{"compound": "La3Pt2NiZnSn2", "space_group": "Amm2, No. 38", "system": "(010) surface plane, thickness t = 12.9 Å", "method": "HSEsol", "work function [eV]": 2.6}
{"compound": "SrMg2Rh", "space_group": "R3m, No. 160", "system": "neutral Mg-on-Rh antisite defect (Mg_Rh), supercell size: 32 atoms, reference: pure elements", "method": "PET-OMAD-S (machine-learned potential)", "formation energy [eV]": 1.4}
{"compound": "TaW3Se6Te2", "space_group": "P3m1, No. 156", "system": "Cl dopant on a Se site (Cl_Se) (site 6 of 6), sublattice concentration 1/18", "method": "r2SCAN+D3(BJ)", "lattice constant a [Å]": 3.395, "lattice constant c [Å]": 26.45, "mean distance from the doped site to its 3 nearest neighbours [Å]": 2.520, "change in volume per atom [%]": -0.312}
{"compound": "MnSeF", "space_group": "P3m1, No. 156", "system": "isolated sheet, thickness of 3 layers", "method": "rVV10", "calculated band gap [eV]": 0.0}